Computed values

When a sheet of W2Mo2SeS3Te4 is calculated with DFT-PBEsol (remark: doubtful: it includes the strain energy of another functional's geometry), the alloy formation energy referenced to the corresponding WMoS2Te2 and WMoSe2Te2 sheets is -1.516 meV per atom.